MnEr2BaO5 (No. 71) was studied in DFT (PBEsol), where its volume equals 13.5 Å³ per atom.

CoNaRb2H6 (No. 164) (sheared by +3.6% between the [0001] and [1-100] axes) was studied in HSE06 hybrid DFT, where its mean distance to the nearest neighbour equals 1.882 Å, its shortest distance from Rb to its first shell of neighbours equals 2.804 Å and its longest distance from Rb to its first shell of neighbours equals 3.016 Å.

Within PET-MAD-S 1.6 (machine-learned potential), Sn7Si5 (No. 6) (remark: without LO-TO splitting) is found to have a highest zone-center phonon of 447 cm⁻¹.

Within HSEsol, GaTi4C2Se (No. 187) is found to have a volume of 13.0 Å³ per atom.

Within HSE06+D3(BJ), C10H16N2O3Te4 (No. 15) is found to have a calculated band gap of 2.46 eV.

ZnHgMg2S4 (No. 8) was studied in DD-RSH-CAM, where its calculated smallest direct gap equals 2.954 eV and its median energy of the optical transitions equals 7.968 eV.

Al4SrBaGe4 (No. 65) was studied in DFT-LDA, where its density of states within about 0.2 eV of the Fermi level equals 0.210 states/eV per atom.

Within rev-vdW-DF2, PtZrSSe3 (No. 8) is found to have a volume of 22.5 Å³ per atom.

TaPdTe4 (Cm) was studied in r2SCAN+rVV10, where its mean distance from the Ta site to its 6 nearest neighbours equals 2.785 Å.

Within r2SCAN0, Hg4Cd2S3Se3 (No. 156) (+3.6% equibiaxial strain in (0001), other strain components zero) is found to have a calculated smallest direct gap of 1.096 eV.

SbS2 (No. 12) was studied in r2SCAN+D3(BJ), where its volume equals 25.0 Å³ per atom.

MnAt2 (No. 12) was studied in rVV10 (remark: doubtful), where its electron effective mass equals 1.25 electron masses.

HfSeTe (No. 156) was studied in rVV10, where its elastic constant C13 equals 12.43 GPa, its elastic constant C33 equals 42.17 GPa, its elastic constant C44 equals 11.55 GPa and its Poisson's ratio (Hill average) equals 0.236.

Within HSE06 hybrid DFT, AuPt4CrP (No. 123) is found to have a magnetic moment of 0.61 μB per atom.

W2ZrHfC2N2 (No. 12) was studied in r2SCAN meta-GGA, where its formation energy equals -0.62 eV per atom.

Within PET-MAD-S 1.6 (machine-learned potential), CdIn4P4Se (R3m) is found to have a volume of 26.3 Å³ per atom.